DFT results

compound  symmetry  case  lab value  functional  remark  electron effective mass [m_e]
trigonal Al1 As3 Ga1 In1  P3m1, No. 156  -  -  DFT-LDA  doubtful: the gap is so narrow that the bands may be inverted  0.03
monoclinic Bi1 Sb5 Te9  Cm, No. 8  2D sheet, 1 layer  -  r2SCAN+D3(BJ)  -  0.11
monoclinic ordered Ga0.25Al0.75As  Cc, No. 9  -  -  r2SCAN meta-GGA  doubtful  0.35
rhombohedral Al2 Ga1 In1 O6  R3, No. 146  -  -  DFT (PBEsol)  -  0.31
monoclinic ordered ZrSe1.5S1.5  Pm, No. 6  -  -  PBE+D3(BJ)  doubtful: the gap is so narrow that the bands may be inverted  0.42
1T-SnSe2  P-3m1  -  electron mass = 2.9 m_e (trigonal, density-of-states)  r2SCAN+D3(BJ)  -  0.33
Sc3InAlN5  I4mm  -  -  RPBE  -  0.25
GeBi2Te4  R3m  -  -  rSCAN  doubtful  0.34
monoclinic Bi2 Sb2 Se1 Te5  Pm, No. 6  -  -  rev-vdW-DF2  doubtful: the gap is so narrow that the bands may be inverted  0.12
monoclinic Ge1 S3 Se1 Sn1  C2/m, No. 12  -  -  DFT (PBE)  doubtful: the gap is so narrow that the bands may be inverted  0.57
monoclinic ordered Sn0.5Si0.5O2  Pc, No. 7  -  -  LAK  -  0.53
rhombohedral In1 O4 Sc1 Zn1  R3m, No. 160  -  -  DFT (PBE)  -  0.26